{"formula": "Mn2P2Se5S", "case": "atomically thin sheet", "xc": "SevenNet-l3i5 (machine-learned potential)", "remark": "not the ground state; doubtful: the cell and its end members may not have kept one structure", "E_mix (reference: MnPSe3 and MnPS3 sheets of the same type) [meV per atom]": 3.323}
{"formula": "Mn2P2SeS5", "case": "atomically thin sheet", "xc": "SevenNet-l3i5 (machine-learned potential)", "remark": "not the ground state; doubtful: the cell and its end members may not have kept one structure", "E_mix (reference: MnPSe3 and MnPS3 sheets of the same type) [meV per atom]": 4.592}